First-principles data

[r2SCAN with HSE06 band edges] CdPtGeO5 in C2/c, Li on Cd's site (remark: further charges may be stable): number of unpaired electrons in the 0 charge state = 1, number of unpaired electrons in the -1 charge state = 0.00
[r2SCAN+rVV10 with HSE06 band edges] Cs2H12N6Sn in P-3, antimony-on-tin substitution: number of unpaired electrons in the +1 charge state = 0.00, number of unpaired electrons in the 0 charge state = 1, number of unpaired electrons in the -1 charge state = 0.00
[r2SCAN+rVV10 with HSE06 band edges] SiS2-type beryllium chloride, aluminum-on-beryllium substitution: number of unpaired electrons in the +1 charge state = 0.00, number of unpaired electrons in the 0 charge state = 1, number of unpaired electrons in the -1 charge state = 0.00, number of unpaired electrons in the -2 charge state = 1
[r2SCAN with HSE06 band edges] O11P2W2 in Pnma, oxygen self-interstitial: number of unpaired electrons in the +2 charge state = 2, number of unpaired electrons in the +1 charge state = 1, number of unpaired electrons in the 0 charge state = 0.00, number of unpaired electrons in the -2 charge state = 0.00
[r2SCAN with HSE06 band edges] GaPS3Se in P1, silicon-on-gallium substitution: number of unpaired electrons in the +1 charge state = 0.00, number of unpaired electrons in the 0 charge state = 1, number of unpaired electrons in the -1 charge state = 0.00
[r2SCAN with HSE06 band edges] AlO6ScTe in P-31c, aluminum-on-scandium antisite (remark: further charges may be stable): number of unpaired electrons in the +1 charge state = 1, number of unpaired electrons in the 0 charge state = 0.00
[r2SCAN with HSE06 band edges] double perovskite barium magnesium tungstate, lanthanum-on-barium substitution (remark: further charges may be stable): number of unpaired electrons in the +1 charge state = 0.00, number of unpaired electrons in the 0 charge state = 1
[r2SCAN with HSE06 band edges] hafnium oxide in Pca2_1, yttrium-on-hafnium substitution: number of unpaired electrons in the +1 charge state = 0.00, number of unpaired electrons in the 0 charge state = 1, number of unpaired electrons in the -1 charge state = 0.00